First-principles data

amorphous SiO2 with 4.1 OH/nm², band of the antisymmetric C-H stretch of CH3 bonded to Si (4 modes per cell) at the reacting site after the step O-H* + SiMe3(OEt) → O-SiMe2(OEt)* + CH4, cell area 1.5 nm² by DFT-PBEsol (remark: such values missed their lab check in r2SCAN+rVV10; one small patch, and a learned potential made the glass; the product may have lower forms) -> intensity-weighted average harmonic wavenumber 3044 cm⁻¹
amorphous Al2O3 on amorphous InGaZnO4, In atom (bonded to 4 O at 2.03 to 2.17 Å; 3.7 Å from the defect's centre; 0.5 Å into the amorphous InGaZnO4 from the interface) at an O vacancy with added N (charge +5; 3.5 Å into the amorphous InGaZnO4 from the interface) in a stack by r²SCAN ΔSCF on HSE06 geometries (remark: atoms' shifts narrowly missed their lab check; one small model of the interface; includes a wider rearrangement of the stack; an unsure alignment; atoms move off their sites; the defect has rebonded away from its first site; a final state kept from drawing electrons into an empty level) -> In 3d core-level shift with respect to the mean binding energy in the interior of a-InGaZnO4 without the defect 1.68 eV
amorphous 1:1:4 indium-gallium-zinc oxide, O atom (bonded to 1 Ga and 2 Zn; 3.33 Å from the defect) at an O vacancy (charge 0; the missing O was bonded to 4 Zn; nearest metals Zn at 1.6 Å, Zn at 1.9 Å, Zn at 1.9 Å, Zn at 3.0 Å and In at 3.6 Å) by LAK on r²SCAN geometries (remark: such values missed their lab check; a learned potential made the glass) -> C_Q (e²qQ/h) of ¹⁷O 4.14 MHz
intermediate in the gas-phase protonolysis reaction Ta(OH)3Cl2 + H2O → Ta(OH)4Cl + HCl, singlet, whose only reacting bonds are the old H-O and the new Ta-O, off the path by ωB97X-D3(BJ) -> H-Cl bond distance (bond that forms during the reaction) 1.81 Å, Mayer bond order for the hydrogen–chlorine bond established in the course of the reaction 0.32